[r2SCAN] PtPdPb [No. 12]: avg. NN distance at the Pb site (12 neighbors) = 3.006 Å